First-principles data

| formula | space group | functional | atomic volume [Å3/atom] |
|---|---|---|---|
| CsPbAcSe3 | P21/m | r2SCAN+rVV10 | 40 |